First-principles data

formula  space group  system  method  magnetic moment [μ_B/atom]
NaNiTiO4  No. 74  -  DFT (r2SCAN)  0.14
Ag2CoSnO4  No. 12  ferromagnetic (110) sheets with alternating magnetization  DFT (LDA)  0.00
WReS2Se2  P-6m2  at 4 GPa  SCAN  0.11
Mn3PtZn4  No. 65  in the ferromagnetic phase  DFT (r2SCAN)  1.39